{"formula": "Fe4CoPdNi2", "sg": "#6", "xc": "DFT-PBEsol", "mean density of states in a window of roughly ±0.4 eV centred on EF [states/eV per atom]": 0.850, "electron spin polarization in an energy window around EF [%]": -54.25, "largest atomic spin magnetic moment [μB]": 2.801}
{"formula": "Sc4Ru3Si", "sg": "P4/mmm", "xc": "DFT-r2SCAN", "mean density of states in a window of roughly ±0.4 eV centred on EF [states/eV per atom]": 0.494}
{"formula": "Ti7GaN2", "sg": "#225", "case": "N-site O, 1-in-8 replacement", "xc": "HSE12", "remark": "doubtful: the average over energy may be far from the value at the Fermi level itself, and can even change the other way", "mean density of states in a window of roughly ±0.4 eV centred on EF [states/eV per atom]": 0.598}
{"formula": "MnFe2Si", "sg": "Fm-3m", "case": "In substituting for Fe, 6.25% In", "xc": "DFT-PBEsol", "mean density of states in a window of roughly ±0.4 eV centred on EF [states/eV per atom]": 0.835, "electron spin polarization in an energy window around EF [%]": 74.83, "total magnetic moment per cell [μB]": 25.01, "largest atomic spin magnetic moment [μB]": 2.441}
{"formula": "AlB2-type ScB2", "xc": "WC", "mean density of states in a window of roughly ±0.4 eV centred on EF [states/eV per atom]": 0.293}
{"formula": "CaScPt2Ga2", "sg": "#164", "case": "neutral Sc-on-Pt antisite, 36-atom host supercell", "xc": "DFT-HSE06", "mean density of states in a window of roughly ±0.4 eV centred on EF [states/eV per atom]": 0.471}
{"formula": "Pt4S3Te5", "sg": "P3m1", "xc": "rVV10", "mean density of states in a window of roughly ±0.4 eV centred on EF [states/eV per atom]": 0.392}
{"formula": "MgTi2C", "sg": "#166", "case": "C-site Si, 1-in-7 replacement", "xc": "DFT-r2SCAN", "mean density of states in a window of roughly ±0.4 eV centred on EF [states/eV per atom]": 0.555}